DFT results

reaction Rh(C2H4)2(acac)* → Rh(C2H4)(acac)* + C2H4* on Rh(111) precovered with 11.4 Al per nm², 1.57 nm² cell, acac: acetylacetonate by harmonic transition-state theory on RPBE//rev-vdW-DF2 (remark: the surface itself rearranges; it may split as it lands; the layer has a lower arrangement that the search missed; the barrier may be far too high, as the path may not begin at the reactant's lowest pose; the search may have missed a lower arrangement of the layer; may be too fast, as any rise to the separated fragments isn't counted) -> log10(k_f/s⁻¹) at 200 °C 3.4, log10(k_f/s⁻¹) at 300 °C 5.3, log10(k_f/s⁻¹) at 400 °C 6.6